First-principles data

GaPSeS3 in P1 / r2SCAN+rVV10 / formation energy -0.5 eV per atom
Cs2MnVBr6 in Fm-3m / r2SCAN+U+rVV10 / formation energy -1.6 eV per atom